Computed values

## wurtzite GaN, (Mn_Ga + Mg_Ga) complex, charge 0, spin 3/2, about Cs symmetry, nucleus: Ga with 4 N at 1.94 to 1.98 Å, 3.18 Å from the atom with the most spin, mean of 2 alike
r²SCAN on HSE06 geometries results
remark: the isotropic part lacks core polarization; in a test radical the isotropic part was over 25% off the all-electron value
Fermi contact term for ⁶⁹Ga: 35.1 MHz
b(⁶⁹Ga) (axial hf term, A∥ = a + 2b): 2.10 MHz